Computed values

RhPdSi$_2$ in P2$_1$/m / r2SCAN meta-GGA / net magnetization 0.00 μ_B/atom
Ge: germanium with 1 B, 1 C and 1 H added, and 2 Ge removed, structure 87a37b / PBEsol / relative energy (starting structure = 0) -0.42 eV